With PBEsol, we obtain for 312 MAX phase Ti3C2Ge (+1.6% (0001) biaxial strain, out-of-plane dimension fixed) (remark: doubtful: the average over energy may be far from the value at the Fermi level itself, and can even change the other way) a density of states within about 0.4 eV of the Fermi energy of 0.317 states/eV per atom.

With PBE, we obtain for Ge2Si5C5 (space group P3m1, trigonal) a density of states within about 0.4 eV of the Fermi energy of 0.191 states/eV per atom.

With PBEsol, we obtain for HfTi3Ge2Si6 (space group P2, monoclinic) (ε_biax = +1.5% in the (001) plane) a density of states within about 0.4 eV of the Fermi energy of 0.370 states/eV per atom.

With PBEsol, we obtain for TiMoN2 (space group P-6, hexagonal) (ε_biax = +1.6% in the (0001) plane) a density of states within about 0.4 eV of the Fermi energy of 0.296 states/eV per atom, an energy relative to the unstrained structure of 9.852 meV per atom and a mean in-plane stress σ_∥ (positive = tensile) of 9.715 GPa.